Calculated properties

Calculations on an In atom (bonded to 6 O; 3.77 Å from the defect) at interstitial H (charge -1; as a hydroxyl; nearest metals In at 2.5 Å, Zn at 2.5 Å, In at 2.8 Å, Ga at 2.9 Å and In at 3.0 Å) in reduced-density amorphous InGaZnO₄ (ρ = 4.75 g cm⁻³) with HSE06 on r2SCAN geometries (remark: such values missed their lab check, which had only other elements; a learned potential made the glass; metals trap two of the electrons, and in HSE06 such forms are almost never as stable as charge +1; the sign means little, as η is near 1) yield a ¹¹⁵In NQCC (C_Q) of 235 MHz.